First-principles data

An Ag-on-In substitution in cubic diindium trioxide (charge +1, spin 1/2, on the In site with 6 O at a mean 2.18 Å, about Ci symmetry, nucleus: In with 6 O at 2.12 to 2.26 Å, 3.37 Å from the atom with the most spin, mean of 2 alike) was studied in DD-PBE0 on HSE06 geometries (remark: the sign means little, as η is near 1), where its indium-115 quadrupole coupling constant eQV_zz/h equals 90.6 MHz.